DFT results

Crystal & Symmetry & Theory & Modulus of elasticity in shear [GPa] & Young's modulus of elasticity [GPa] \\
\hline
LaRh2Si2 & I4/mmm & r2SCAN & 83 & 205 \\
Mg9Te2Se5S2 & Pmn21 & r2SCAN & 17 & 46 \\